Simulation summary

| Formula | Space group | Case | Functional | Remark | Result |
|---|---|---|---|---|---|
| amorphous In-Zn oxide (In:Zn = 2:1) | - | O atom (bonded to 2 In and 2 Zn; to 3 In and 2 Zn without the defect; 2.83 Å from the defect) at an O vacancy with one H 2.8 Å away (charge -1; as H on metal; the missing O was bonded to 3 In; the metals nearest to the vacant site are In at 1.4 Å, Zn at 2.0 Å, Zn at 2.4 Å, In at 2.5 Å and Zn at 3.2 Å) | LAK on r2SCAN geometries | such values missed their lab check; a learned potential made the glass; the structure isn't a minimum in HSE06; it may ionize in a larger cell; metals trap two of the electrons, and in HSE06 such forms are almost never as stable as charge +1 | ¹⁷O C_Q 4.63 MHz |
| intermediate in the aqueous cleavage of the Si-As bond of SiH2(OH)-AsH2 (a cluster model of arsenic-doped silicon) by water (helped by H3PO4) | - | 3 further explicit waters, etchant at 1 mol/L, direct path with no adduct; at this point: with the bond whole | ωB97M-V/SMD//B3LYP-D4 | - | Si-As WBO (bond to leaving group) 0.80; central Si atomic charge (IAO) 1.06 e; leaving-arsenic IAO charge 0.47 e |
| Cd-substituted InAlP2 (P-4m2, 6.25% of Al atoms replaced, dopant density 6.8×10²⁰ cm⁻³) | - | atomically ordered alloy, neutral dopants on a regular lattice, r2SCAN cell of the dopant-free crystal, SOC off | TASK on r2SCAN geometries | not checked against measurements | Γ→Z conduction valley energy at fraction 0.21 relative to the conduction band edge (undoped host) 0.108 eV; shift on doping of the conduction valley located 0.21 of the way from Γ to Z relative to the conduction band minimum -0.013 eV; undoped-host energy of the conduction-band valley at R measured from the conduction band minimum 0.103 eV; Δ(E_R − E_CBM) of the conduction valley at R on doping -0.026 eV |
| amorphous multicomponent oxide with In, Ga and Zn cations in a mole ratio of 3:1:1 | - | interstitial H (charge +1) | r2SCAN | not checked against measurements; a learned potential made the glass; without the cell's charged background, about 0.2 eV higher per unit of positive charge; with the core hole its sign may differ; some sites aren't minima in HSE06; some sites include a lasting rearrangement of the glass | O 1s core-level shift ΔE_B in the initial-state approximation, averaged over O within 4 Å of the defect excluding hydroxyl groups and referenced to those atoms without the defect (mean value for 32 sites) 0.10 eV; initial-state ΔE_B(O 1s) (mean for non-hydroxyl O within 4 Å of the defect, referenced to the same atoms in the defect-free cell, lowest of 32 sites) -0.18 eV; initial-state O 1s ⟨E_B(with defect) − E_B(without defect)⟩ over the same non-OH O atoms within 4 Å of the defect (maximum of 32 sites) 0.22 eV |
| layered hexagonal (held flat) GaN with Mg on 16.7% of the cation sites and Hf on 16.7% of the cation sites | - | clamped to the wurtzite phase's (0001) plane at -2% biaxial strain, one quasi-random Ga32Mg8Hf8N48 cell | r2SCAN+rVV10 | - | volume per cation site 22.77 Å^3; ratio of lattice constants c/a 1.586; average biaxial film stress σ_f (compressive negative) -28.6 GPa |
| palladium monosilicide (PdSi) | Pnma, #62 | freestanding nanowire (growth direction [001], diameter 0.93 nm), 28 atoms/cell, cell formula Pd14Si14 | r2SCAN | not checked against measurements; partly reconstructed from the ideal cut | formation energy per atom relative to the parent bulk crystal at 0 K 0.627 eV/atom; effective surface energy γ_eff at 0 K (excess energy per nominal area) 1.57 J/m^2 |
| the gas-phase ligand exchange AlH2Cl + SiH4 → AlH3 + SiH3Cl | - | - | transition-state theory with Eckart tunneling on ωB97M-V//ωB97X-D3(BJ) | not checked against measurements | decadic logarithm of the fraction of reactive collisions in the infinite-pressure limit at 100 °C -14.8; decadic logarithm of the fraction of reactive collisions in the infinite-pressure limit at 200 °C -12.4; decadic logarithm of the fraction of reactive collisions in the infinite-pressure limit at 300 °C -10.8; decadic logarithm of the fraction of reactive collisions in the infinite-pressure limit at 400 °C -9.6 |
| reaction SiH3N(CH3)2* → N(CH3)2* + SiH3* on Si-terminated Mo3Si(110) precovered with 3.7 N(CH3)2 per nm² | - | surface cell area 1.35 nm² | rev-vdW-DF2 | the layer rearranges into a higher form than its reference, and a lower one may exist; the search may have missed a lower arrangement of the layer | d_TS(N-Si), breaking bond 2.75 Å; magnitude of the TS imaginary frequency with the slab atoms held fixed 75 cm-1; net adsorbate charge at the transition state from Bader analysis -1.05 e; ZPE correction to the forward barrier -0.02 eV |